First-principles data

PBE0-D3(BJ)//ωB97X-D3(BJ) run on the gas-phase ion-pair formation e⁻ + RhCl2(OH) → RhCl2⁺ + OH⁻ + e⁻ (remark: not checked against measurements; a ground state's spin is unsure) finished: 0 K thermochemical threshold energy = 10.52 eV
r2SCAN-D4//ωB97X-D3(BJ) run on gas-phase dissociative electron attachment e⁻ + ZnMe(CH2tBu) → Zn(CH2tBu)⁻ + CH3 (remark: not checked against measurements) finished: 0 K thermochemical threshold energy = 2.12 eV
r2SCAN-D4//ωB97X-D3(BJ) run on electron-attachment-induced fragmentation of vapor-phase RuH2Cl into RuH2⁻ and neutral Cl (remark: not checked against measurements; a species has a lower, rearranged form) finished: 0 K thermochemical threshold energy = 2.71 eV
r2SCAN-D4//ωB97X-D3(BJ) run on reaction MgCl(OH)(g) + e⁻ → MgCl⁺(g) + OH⁻(g) + e⁻ (remark: not checked against measurements) finished: 0 K thermochemical threshold energy = 10.62 eV
B2GP-PLYP-D3(BJ)//ωB97X-D3(BJ) run on gas-phase ion-pair formation e⁻ + TaCl3(NEtMe) → TaCl3⁻ + NEtMe⁺ (rearranged) + e⁻ (remark: not checked against measurements; a ground state's spin is unsure) finished: 0 K thermochemical threshold energy = 7.93 eV
ωB97M-V//ωB97X-D3(BJ) run on the gas-phase dissociative ionization e⁻ + AlEtCl2 → AlCl2 + C2H5⁺ + 2 e⁻ (remark: not checked against measurements) finished: 0 K thermochemical threshold energy = 11.41 eV
ωB97M-V//ωB97X-D3(BJ) run on gas-phase dipolar dissociation e⁻ + LaCl3(AsH3) → LaCl3⁻ + AsH3⁺ + e⁻ (remark: not checked against measurements) finished: 0 K thermochemical threshold energy = 8.91 eV
r2SCAN-D4//ωB97X-D3(BJ) run on electron-impact dissociative attachment of HfCl2 gas forming HfCl and Cl⁻ (remark: not checked against measurements) finished: 0 K thermochemical threshold energy = 1.83 eV